According to r2SCAN+rVV10, Rh₃B₂Bi (P6̄m2, no. 187) has a mean atomic volume of 13.5 Å^3/atom.
According to r2SCAN+U, V₂CoO₇ (R3̄, no. 148) has a mean atomic volume of 14.5 Å^3/atom.